{"compound": "USiO4", "space_group": "I41/amd", "method": "HSE06 hybrid DFT", "calculated least direct gap [eV]": 3.15}
{"compound": "triclinic RbAu2Br7", "space_group": "P1, no. 1", "method": "r2SCAN+rVV10", "density [g/cm³]": 5.53, "cohesive energy [eV/atom]": 2.43}